First-principles data

At the rev-vdW-DF2 level, atomic Ni adsorbed on Al/Ni-terminated NiAl(110) precovered with 6.4 CH per nm² (0.94 nm² cell) (remark: the layer rearranges into a lower form than its reference) shows a d_min(Ni–Al), adsorbate Ni to surface Al of 2.20 Å and a shortest Ni(adsorbate)–Ni(surface) bond length of 2.46 Å.